| Compound | Space group | Theory | Result |
|---|---|---|---|
| AgMg$_{3}$(CO$_{3}$)$_{4}$ | C2 | r2SCAN shifted to the HSE06 gap | refractive index at 589 nm for light polarized along a 0.74; refractive index at 589 nm normal to the ab plane 1.54; index of refraction along b at a wavelength of 589 nm 1.69 |
| Rb$_{2}$YPuTe$_{4}$ | P2/m | r2SCAN+rVV10 shifted to the HSE06 gap | refractive index at 589 nm for light polarized nearly perpendicular to the ab plane 2.40; index of refraction along b at a wavelength of 589 nm 2.66; index of refraction at 4° to the a-axis for a wavelength of 589 nm 2.70 |
| HgPdSe$_{2}$ | C2/m | r2SCAN+rVV10 shifted to the HSE06 gap | index of refraction at 4° to the a-axis for a wavelength of 589 nm 4.23; index of refraction along b at a wavelength of 589 nm 4.35; refractive index at 589 nm for light polarized nearly perpendicular to the ab plane 5.36 |
| YbAtF | P4/nmm | r2SCAN+rVV10 shifted to the HSE06 gap | n$_{o}$(589 nm) 2.18; RI at 589 nm (along c) 2.05 |
| Cs2Se3U | Cmcm | r2SCAN+rVV10 shifted to the HSE06 gap | refractive index at 589 nm for light polarized along a 2.00; index of refraction along b at a wavelength of 589 nm 2.08; RI at 589 nm (along c) 2.14 |
| MnO6WZn2 | P2_1/c | r2SCAN+U shifted to the HSE06 gap | RI at 589 nm (50° from the c axis) 2.33; index of refraction at 17° to the a-axis for a wavelength of 589 nm 2.49; index of refraction along b at a wavelength of 589 nm 2.50 |
| KCdTiCl6 | C2/c | r2SCAN+U+rVV10 shifted to the HSE06 gap | RI at 589 nm (19° from the c axis) 1.76; index of refraction at 33° to the a-axis for a wavelength of 589 nm 1.79; n(589 nm) at 27° from the b axis 1.80 |
| CsCuS$_{4}$ | P2$_{1}$2$_{1}$2$_{1}$ | r2SCAN+rVV10 shifted to the HSE06 gap | refractive index at 589 nm for light polarized along a 2.79; index of refraction along b at a wavelength of 589 nm 2.45; RI at 589 nm (along c) 2.12 |
| Rb2Ca2BiP | P4mm | r2SCAN+rVV10 shifted to the HSE06 gap | n$_{o}$(589 nm) 2.91; RI at 589 nm (along c) 3.03 |
| GdZnSbO | P4/nmm | r2SCAN shifted to the HSE06 gap | n$_{o}$(589 nm) 3.77; RI at 589 nm (along c) 3.65 |
| C$_{16}$H$_{12}$BrNO$_{2}$ | P-1 | r2SCAN+rVV10 shifted to the HSE06 gap | n(589 nm) at 45° from the b axis 1.67; index of refraction at 28° to the a-axis for a wavelength of 589 nm 1.88; RI at 589 nm (45° from the c axis) 2.16 |
| MgNb$_{4}$VO$_{12}$ | P1 | r2SCAN+U shifted to the HSE06 gap | RI at 589 nm (48° from the c axis) 2.03; index of refraction at 22° to the a-axis for a wavelength of 589 nm 2.10; n(589 nm) at 39° from the b axis 2.26 |
| strontium selenite | P2$_{1}$/m | r2SCAN shifted to the HSE06 gap | RI at 589 nm (16° from the c axis) 1.77; index of refraction along b at a wavelength of 589 nm 1.89; index of refraction at 33° to the a-axis for a wavelength of 589 nm 1.93 |
| dysprosium tantalate | P2/c | r2SCAN shifted to the HSE06 gap | RI at 589 nm (15° from the c axis) 2.02; index of refraction along b at a wavelength of 589 nm 2.05; index of refraction at 21° to the a-axis for a wavelength of 589 nm 2.14 |
| K$_{5}$GaSn$_{2}$ | P2$_{1}$/m | r2SCAN shifted to the HSE06 gap | RI at 589 nm (32° from the c axis) 1.64; index of refraction along b at a wavelength of 589 nm 2.58; index of refraction at 21° to the a-axis for a wavelength of 589 nm 2.69 |
| Cs$_{2}$PdRh$_{2}$S$_{4}$ | Fmmm | r2SCAN+rVV10 shifted to the HSE06 gap | refractive index at 589 nm for light polarized along a 2.91; index of refraction along b at a wavelength of 589 nm 2.95; RI at 589 nm (along c) 2.59 |
| NaCdAlCl$_{6}$ | P312 | r2SCAN+rVV10 shifted to the HSE06 gap | n$_{o}$(589 nm) 1.79; RI at 589 nm (along c) 1.75 |
| LiPbAcS$_{3}$ | P2$_{1}$/m | r2SCAN+rVV10 shifted to the HSE06 gap | RI at 589 nm (26° from the c axis) 2.71; index of refraction at 16° to the a-axis for a wavelength of 589 nm 2.73; index of refraction along b at a wavelength of 589 nm 2.73 |
| CaCd$_{2}$Br$_{6}$ | C2/m | r2SCAN+rVV10 shifted to the HSE06 gap | RI at 589 nm (34° from the c axis) 1.94; index of refraction at 45° to the a-axis for a wavelength of 589 nm 1.97; index of refraction along b at a wavelength of 589 nm 1.98 |
| Ac$_{2}$TcO$_{6}$ | P2$_{1}$/c | r2SCAN shifted to the HSE06 gap | index of refraction at 45° to the a-axis for a wavelength of 589 nm 1.43; index of refraction along b at a wavelength of 589 nm 1.74; RI at 589 nm (13° from the c axis) 2.00 |
| Fr$_{2}$K$_{5}$O$_{2}$Cl$_{3}$ | I4/mmm | r2SCAN+rVV10 shifted to the HSE06 gap | n$_{o}$(589 nm) 1.67; RI at 589 nm (along c) 1.86 |
| PbMgBr4 | P2/m | r2SCAN+rVV10 shifted to the HSE06 gap | index of refraction at 13° to the a-axis for a wavelength of 589 nm 2.05; index of refraction along b at a wavelength of 589 nm 2.11; RI at 589 nm (11° from the c axis) 2.20 |
| InCr$_{3}$Se$_{3}$ | P6$_{3}$/m | r2SCAN shifted to the HSE06 gap | n$_{o}$(589 nm) 3.83; RI at 589 nm (along c) 3.40 |
| LiLa(CN$_{2}$)$_{2}$ | P2$_{1}$/m | r2SCAN shifted to the HSE06 gap | index of refraction along b at a wavelength of 589 nm 1.83; index of refraction at 30° to the a-axis for a wavelength of 589 nm 2.10; RI at 589 nm (41° from the c axis) 2.33 |
| (I2)(AsF6) | C2/m | r2SCAN+rVV10 shifted to the HSE06 gap | RI at 589 nm (45° from the c axis) 1.58; index of refraction along b at a wavelength of 589 nm 2.31; index of refraction at 30° to the a-axis for a wavelength of 589 nm 3.03 |
| Ca$_{5}$Mn$_{8}$O$_{13}$ | R3m | r2SCAN+U shifted to the HSE06 gap | n$_{o}$(589 nm) 2.03; RI at 589 nm (along c) 2.01 |
| BaPbP$_{2}$O$_{7}$ | Pnma | r2SCAN shifted to the HSE06 gap + spin-orbit coupling | refractive index at 589 nm for light polarized along a 1.76; index of refraction along b at a wavelength of 589 nm 1.77; RI at 589 nm (along c) 1.77 |
| YScW2N6 | C2/c | r2SCAN shifted to the HSE06 gap | index of refraction along b at a wavelength of 589 nm 2.67; RI at 589 nm (21° from the c axis) 2.73; index of refraction at 46° to the a-axis for a wavelength of 589 nm 2.80 |
| MgZr(BO$_{3}$)$_{2}$ | R-3 | r2SCAN shifted to the HSE06 gap | n$_{o}$(589 nm) 1.84; RI at 589 nm (along c) 1.78 |
| Na2Ga2SeS2 | C2/m | r2SCAN shifted to the HSE06 gap | RI at 589 nm (36° from the c axis) 2.40; index of refraction at 51° to the a-axis for a wavelength of 589 nm 2.47; index of refraction along b at a wavelength of 589 nm 2.47 |
| Pb$_{2}$NpTeO$_{8}$ | P2$_{1}$/c | r2SCAN shifted to the HSE06 gap | RI at 589 nm (3° from the c axis) 2.16; index of refraction along b at a wavelength of 589 nm 2.19; refractive index n for 589 nm light polarised nearly normal to the b–c plane 2.25 |
| BaMn(AsO$_{4}$)$_{2}$ | C2/m | r2SCAN+U shifted to the HSE06 gap | index of refraction at 25° to the a-axis for a wavelength of 589 nm 1.96; index of refraction along b at a wavelength of 589 nm 1.98; RI at 589 nm (20° from the c axis) 2.01 |